Calculated properties

Crystal	Space group	Case	Theory	Result
BaCu2SiS4	I-42m, #121	-	r²SCAN	reciprocal of the direction-averaged inverse hole effective mass 0.832 m0
SrCa2As2	P-3m1, #164	-	r2SCAN+D3(BJ)-ATM	conduction-band effective mass 0.71 m0
HfZnBi	I4/mmm, #139	using the TiZnBi cell parameters	r²SCAN	electronic DOS in a window of about ±0.2 eV centered on the Fermi energy 0.402 states/eV per atom
InGa3AsP3	R3m, #160	-	r²SCAN	average volume per atom 22.2 Å³ per atom